DFT results

RPBE//rev-vdW-DF2 run on Ru(0001) with adsorbed SiH₂CH₃ (remark: the same calculation in rev-vdW-DF2 missed its lab check; a bond is so stretched that an adsorbate may be little more than its pieces) finished: formation energy E_f with respect to gaseous CH₄, SiH₄ and H₂ = -1.71 eV
rev-vdW-DF2 run on adsorbed MoO₂(acac) on the molybdenum (321) surface, acac: acetylacetonate (remark: this method missed its lab check) finished: ΔEf [Mo(s), CH₄(g), H₂O(g), H₂(g) reference] = -0.70 eV